Computed values

BaNiAuP (P4/nmm, No. 129); DFT (PBEsol); formation enthalpy -0.75 eV atom⁻¹
SrCa2Te3(001) (Immm, No. 71), 6.8 Å thin film; DFT (r2SCAN); E_vac − E_CBM 3.03 eV
NaCuF3(001) (Pnma, No. 62), 10.7 Å thin film; HSE12s; E_vac − E_CBM 2.85 eV
ScTiCu4GaAl (P4/mmm, No. 123), Ge_Al defect, 1 of 4 replaced; DFT (r2SCAN); substitutional energy 0.73 eV